Calculated properties

formula  symmetry  system  functional  formation energy [eV]
Al2Zr5Sb  #69  V_Al^{0}, 32-atom cell, from the pure elements  MS-PBEl  2.45